Task: estimate the r2SCAN-L result for YPd6Si (P4/mmm).
Answer: calculated band gap 0.00 eV

Task: estimate the PBEsol result for NaMgSb (F-43m) (remark: doubtful).
Answer: static permittivity 14.1